Computed values

Crystal	Space group	System	Functional	Result	expt.
MgO₄Te(110)	P2/c	-	r2SCAN	surface energy 1.23 J/m²	-
AlCo₄Si₃(10-11)	R3	-	r2SCAN	surface energy 2.09 J/m²	-
β-zirconium chloronitride	-	-	an optimally tuned hybrid (PBE-based)	tuned share of exact exchange at short range 14.1 %; spread of the Wannier function that it's tuned on 2.01 Å²	-
BGe₆Si₆Ti₁₂	Pm	non-spin-polarized	r2SCAN	formation energy -0.63 eV per atom	-
In3GaO6	R-3	-	r2SCAN	electronic permittivity by r2SCAN 4.23	-
titanium tin carbide MAX phase	P6₃/mmc	-	r2SCAN	bulk modulus 146 GPa	bulk modulus 152 GPa (MAX phase)
Hf₂Si₂Ta	P4/mbm	-	RPBE	adsorption energy of N by RPBE -2.24 eV	-
BaPdTl	Pbcm	-	r2SCAN	shear modulus 12 GPa; Young's modulus 34 GPa	-